First-principles data

r²SCAN+rVV10 run on Cs3AgTe2 (R-3c) finished: calculated density = 4.08 g/cm³, energy relative to competing phases = 39 meV/atom, atomisation energy per atom = 2.73 eV/atom
r²SCAN run on SrBi4O8 (P-1) finished: calculated density = 7.27 g/cm³, energy relative to competing phases = 157 meV/atom, atomisation energy per atom = 3.97 eV/atom
r²SCAN+rVV10 run on Na5TlF8 (Immm) finished: calculated density = 3.85 g/cm³, energy relative to competing phases = 71 meV/atom, atomisation energy per atom = 3.75 eV/atom
r²SCAN run on Ti3AlH (Pm-3m), no spin finished: calculated density = 4.24 g/cm³, atomisation energy per atom = 4.40 eV/atom, electronic DOS g(E_F) = 0.797 per eV per atom
PBE0 run on MgTi8Sn7F48 (Fm-3m) finished: calculated density = 2.96 g/cm³, energy relative to competing phases = 31 meV/atom
r²SCAN+rVV10 run on LiAlTe2 (I-42d) finished: calculated density = 4.03 g/cm³, atomisation energy per atom = 3.41 eV/atom
LDA run on Mg3Rh3Ga (Cmmm) finished: calculated density = 6.89 g/cm³, electronic DOS g(E_F) = 0.30 per eV per atom
r²SCAN run on Ba3Sb2O8 (R-3m) finished: calculated density = 5.70 g/cm³, atomisation energy per atom = 4.94 eV/atom
r²SCAN+rVV10 run on ordered ZnSe0.875S0.125 (F-43m) finished: calculated density = 5.22 g/cm³, energy relative to competing phases = 5 meV/atom, atomisation energy per atom = 3.06 eV/atom
r²SCAN+rVV10 run on Ca2Ga2Se2S3 (P-3m1) finished: calculated density = 3.64 g/cm³, energy relative to competing phases = 35 meV/atom, atomisation energy per atom = 4.28 eV/atom
r²SCAN run on Bi2Cu5B4O14 (P-1) finished: calculated density = 5.58 g/cm³, energy relative to competing phases = 28 meV/atom, atomisation energy per atom = 5.14 eV/atom
r²SCAN run on Sc7Hf28PN35 (R3), without spin polarization finished: calculated density = 11.69 g/cm³, electronic DOS g(E_F) = 0.264 per eV per atom
r²SCAN run on Hf2Ga3C4 (P6_3/mmc) finished: calculated density = 9.29 g/cm³, energy relative to competing phases = 282 meV/atom, atomisation energy per atom = 5.95 eV/atom, electronic DOS g(E_F) = 0.11 per eV per atom
r²SCAN+rVV10 run on cotunnite-type BaF2 finished: calculated density = 5.54 g/cm³, energy relative to competing phases = -831 meV/atom, atomisation energy per atom = 5.55 eV/atom; vs measured: density = 5.409 g/cm³ (orthorhombic); BaF2 (Fm-3m): cohesive energy = 5.31 eV per atom (heats of formation)
r²SCAN run on Sr5O4 (I4/m) finished: calculated density = 4.60 g/cm³, energy relative to competing phases = 93 meV/atom, atomisation energy per atom = 4.80 eV/atom
r²SCAN run on CuZnS2 (I-42d) finished: calculated density = 4.36 g/cm³, energy relative to competing phases = 66 meV/atom, atomisation energy per atom = 3.39 eV/atom, electronic DOS g(E_F) = 0.74 per eV per atom